Computed values

Tb2SiI2 in P-3m1 was studied in r²SCAN+rVV10 shifted to the HSE06 gap (remark: 4f levels left out), where its linear absorption coefficient (direct transitions, 589 nm) equals 30 per μm.

Li4CuOsO6 in C2 was studied in r²SCAN shifted to the HSE06 gap, where its linear absorption coefficient (direct transitions, 589 nm) equals 40 per μm.

Ag$_{5}$F$_{7}$ (silver fluoride) in P$\bar{1}$, #2 was studied in r²SCAN shifted to the HSE06 gap, where its linear absorption coefficient (direct transitions, 589 nm) equals 26 per μm.

PdAu2F8 in C2/m was studied in r²SCAN+rVV10 shifted to the HSE06 gap, where its linear absorption coefficient (direct transitions, 589 nm) equals 41 per μm.

Within r²SCAN+U shifted to the HSE06 gap, LiMn2(PO4)2 in P21 is found to have a linear absorption coefficient (direct transitions, 589 nm) of 3.5 per μm and a limiting efficiency of a 0.5-micrometre-thick solar cell based on the direct absorption spectrum of 22.0 %.

Li$_{2}$TlReCl$_{8}$ (lithium thallium rhenium chloride) in P$\bar{1}$, #2 was studied in r²SCAN+rVV10 shifted to the HSE06 gap, where its linear absorption coefficient (direct transitions, 589 nm) equals 32 per μm.

Ba$_{2}$Cu$_{2}$NiF$_{12}$ (barium copper nickel fluoride) in P$\bar{1}$, #2 was studied in r²SCAN+U shifted to the HSE06 gap, where its linear absorption coefficient (direct transitions, 589 nm) equals 8.1 per μm.

K$_{2}$CuAuBr$_{6}$ (potassium copper gold bromide) in I4/mmm, #139 was studied in r²SCAN+rVV10 shifted to the HSE06 gap, where its linear absorption coefficient (direct transitions, 589 nm) equals 35 per μm.

Within r²SCAN+U shifted to the HSE06 gap, CrTi$_{5}$(PO$_{4}$)$_{6}$ in P1, #1 is found to have a linear absorption coefficient (direct transitions, 589 nm) of 9.8 per μm.

Within r²SCAN shifted to the HSE06 gap, Y6BiO12 in R-3 is found to have a linear absorption coefficient (direct transitions, 589 nm) of 21 per μm.

Within r²SCAN+rVV10 shifted to the HSE06 gap, BaCu$_{2}$Te$_{2}$Se$_{6}$ in P$\bar{1}$, #2 is found to have a linear absorption coefficient (direct transitions, 589 nm) of 32 per μm.

Within r²SCAN+U shifted to the HSE06 gap, Na3Ni3AsO8 in P-1 is found to have a linear absorption coefficient (direct transitions, 589 nm) of 6.7 per μm.